Crystal, System, Method, Remark, Stable charge with the Fermi level at the VBM of monolayer MoS2 [e], Stable charge with the Fermi level at the CBM of monolayer MoS2 [e]
Mo_Al substitutional defect near the interface of amorphous Al2O3 on 1L MoS2, "2.3 Å into the amorphous Al2O3 from interface 1, at a site bonded to 4 O", r²SCAN+rVV10, one site in one model; shallow levels aren't counted; includes a wider rearrangement of the stack, 3, 1